Crystal  Space group  Case  Method  Remark  Result
wurtzite-structure AlN with 2.08% of its cation sites occupied by B  -  fully relaxed Al₄₇BN₄₈ supercell, one special quasi-random structure  r2SCAN+rVV10  this method missed its lab check  high-frequency relative permittivity ε_∞ perpendicular to c 4.21; ε_∞ parallel to c 4.40
SiH₃I* ⟶ SiH₂I* + H* dissociation on the mixed Ru/Si-terminated (110) facet of RuSi (CsCl type)  -  -  harmonic transition-state theory on r2SCAN+rVV10//rev-vdW-DF2  the same calculation in rev-vdW-DF2 missed its lab check on barriers; it probably has a faster way to split  log10 of the reverse reaction rate per site in s⁻¹ at unit coverages and 300 °C 9.5; log10 of the reactive sticking probability at 300 °C 0.0
Ga vacancy near the interface of Al2O3 on GaN(0001)  -  6.1 Å into the GaN from interface 1, the Ga face, (0001), of GaN against Al2O3, at a site bonded to 4 N, Fermi level at the VBM of GaN, against α-Ga  r2SCAN  one site in one model; a broken-symmetry spin state; not checked against measurements  formation energy for a defect charge of +1 7.44 eV
Si–Sn bond cleavage in SiH₂(OH)-SnH₃ (a cluster model of SiGeSn) by HF in aqueous solution  -  3 additional explicit water molecules, 1 M etchant, associative mechanism  r2SCAN-D4/SMD//B3LYP-D4  this method missed its lab check  Gibbs energy ΔG of the post-reactive complex relative to the reactants at infinite separation (25 °C) -74.1 kJ mol⁻¹
MoCl₄ on Mo(110)  -  -  detailed balance with unit sticking on RPBE//rev-vdW-DF2  the same calculation in rev-vdW-DF2 missed its lab check on binding energies; some starts fell apart, so it may be short-lived  log₁₀ of the desorption rate coefficient in s⁻¹ at 200 °C -19.2; log₁₀ of the desorption rate coefficient in s⁻¹ at 300 °C -12.7; log₁₀ of the desorption rate coefficient in s⁻¹ at 400 °C -8.2
4H-SiC  P6₃mc, No. 186  Gaᵢ diffusion, path: the lowest for long-range travel within one plane, charge +1  r2SCAN  a rival form or path lies close; not checked against measurements  minimum eigenvalue of ΔP_ij = P_ij(saddle) − ⟨P_ij(ground state)⟩, averaged over orientations, P being the elastic dipole tensor (positive for expansion) -0.9 eV; intermediate principal component of the activation elastic dipole, saddle point minus orientation-averaged ground state (positive if it expands the crystal) 1.7 eV; maximum eigenvalue of the elastic dipole difference P_saddle − ⟨P_gs⟩, with ⟨ ⟩ the average over orientations (positive = expansive) 8.2 eV
gaseous SiCl(NMe2)  -  name: chloro(dimethylamido)silicon  PBE0-D3(BJ)//ωB97X-D3(BJ)  not checked against measurements  vertical ionization energy 8.94 eV; adiabatic IP 8.44 eV; adiabatic electron affinity (AEA) 0.32 eV; anion vertical electron detachment energy (VEDE) 1.25 eV
a-InGaO (In:Ga = 2:1)  -  O atom (bonded to 4 In; 3.00 Å from the defect) at interstitial H (charge +1; as a hydroxyl; nearest metals In at 2.4 Å, In at 2.6 Å, In at 2.7 Å, In at 2.7 Å and Ga at 2.9 Å)  r2SCAN  not checked against measurements; a learned potential made the glass; without the cell's charged background, about 0.2 eV higher per unit of positive charge; with the core hole its sign may differ  initial-state oxygen 1s core-electron binding energy minus its mean value in the film without defects -0.21 eV; initial-state O 1s core-level binding energy shift relative to the same atom in the defect-free structure 0.08 eV
180°-twisted HfS₂ bilayer shifted halfway from AbC AcB to AbC BaC stacking  -  biaxially strained by +2%, stacking written from the bottom layer up, anion sites capitalized  optB86b-vdW  not checked against measurements; sensitive to the choice of valence shells  energy referenced to the AbC AcB stacking order 12.30 meV per unit cell; vdW gap d_vdW (atomic plane to atomic plane) 3.117 angstrom
gaseous ZrCl⁺  -  triplet, cation of: zirconium monochloride  ωB97X-D3(BJ)  -  Zr–Cl distance 2.234 angstrom
amorphous multicomponent oxide with In, Ga and Zn cations in a mole ratio of 2:1:1  -  O atom (bonded to 2 In and 2 Zn at 1.97 to 2.24 Å), no defects, quench #5  r2SCAN  such values missed their lab check; a learned potential made the glass  ¹⁷O quadrupole coupling C_Q (eQV_zz/h) -2.04 MHz; asymmetry η_Q of the quadrupole coupling tensor 0.45
wurtzite GaN with 4.17% Sr and 4.17% Zr on the cation sublattice  -  fully relaxed Ga₄₄Sr₂Zr₂N₄₈ supercell, one special quasi-random structure  LDA  not checked against measurements  static dielectric constant perpendicular to c at fixed strain 10.44; ε_zz (static, z ∥ c) at constant strain 11.97